adsorbate-free Si(100) with buckled Si-Si dimers in a p(2×2) arrangement, I atom (in I3Ti; bonded to Ti, and to Si of the surface; one of 2 alike) of reacted TiI4 (split into I3Ti (on Si) and I (on Si)), θ = 0.85 nm⁻² by r2SCAN+rVV10 (remark: other products may be lower) => I-Ti bond distance 3.03 Å, iodine–silicon bond distance to the surface 2.57 Å, height relative to the topmost heavy atom of the surface before adsorption 2.1 Å
O-precovered Ru(0001) (0.25 ML, hcp sites, 2×2), I atom (bonded to Ti, and to 3 Ru of the surface; one of 2 alike) of intact adsorbed TiI4, θ = 0.99 nm⁻² by r2SCAN+rVV10 (remark: partly dissociated, with a bond stretched by over 18%; at best metastable, as a reacted form is lower; a bond of the surface opens) => I-Ti bond distance 2.94 Å, shortest I–Ru bond length to the surface 2.76 Å, length of the longest bond from iodine to surface ruthenium 2.93 Å, height relative to the topmost heavy atom of the surface before adsorption 1.2 Å